DFT results

With DFT-PBEsol, we obtain for the band of the O-H stretch of weakly hydrogen-bonded OH bonded to Hf and Si (one mode per cell) at the reacting site after the step Hf-O-H* + AlMe3 → Hf-O-AlMe2* + CH4 (earlier: HfCl4 binds at O-H and loses Cl as HCl, then H2O replaces the grafted group's Cl with OH, releasing HCl (three times)) on alpha-cristobalite SiO2 (101) surface carrying 4.9 × 10¹⁴ single silanols/cm² (in-plane cell area of 1.6 nm²) (remark: the product may have lower forms) a bond length averaged over the stretching bonds of 1.017 Å.